Calculated properties

[DFT-r2SCAN] YHf₃N₅ in R3, No. 146: density ρ = 10.74 g cm⁻³, ΔE vs. competing phases = 226 meV/atom, E_coh per atom = 6.93 eV atom⁻¹
[DFT-r2SCAN] CaCo₃Cu₅ in P3m1, No. 156: density ρ = 7.41 g cm⁻³, ΔE vs. competing phases = 40 meV/atom, E_coh per atom = 4.01 eV atom⁻¹, N(EF) = 0.49 per eV per atom
[DFT-r2SCAN] Sr₃IrO₅ in P4/mbm, No. 127: density ρ = 6.69 g cm⁻³, ΔE vs. competing phases = 30 meV/atom, E_coh per atom = 5.32 eV atom⁻¹
[r2SCAN+U] Fe₃V₂O₈ in Cmce, No. 64: density ρ = 4.45 g cm⁻³, ΔE vs. competing phases = 17 meV/atom
[DFT-r2SCAN] VRhGa₂ in P4/nmm, No. 129: density ρ = 8.70 g cm⁻³, ΔE vs. competing phases = 62 meV/atom, E_coh per atom = 4.40 eV atom⁻¹, N(EF) = 0.70 per eV per atom
[r2SCAN+U+rVV10] GeW₂O₇ in C2/c, No. 15: density ρ = 8.52 g cm⁻³, ΔE vs. competing phases = 57 meV/atom
[DFT-r2SCAN] BaPdAl₂O₅ in C222₁, No. 20: density ρ = 4.78 g cm⁻³, ΔE vs. competing phases = 94 meV/atom, E_coh per atom = 5.68 eV atom⁻¹
[r2SCAN+rVV10] Ag₂MnSe₃S in P3m1, No. 156: density ρ = 6.18 g cm⁻³, ΔE vs. competing phases = 72 meV/atom, E_coh per atom = 3.31 eV atom⁻¹, N(EF) = 0.24 per eV per atom